Simulation summary

Within r2SCAN meta-GGA, Tl4Pt2S2TeSe [Cm] (remark: without LO-TO splitting) is found to have a top optical phonon of 300 cm-1.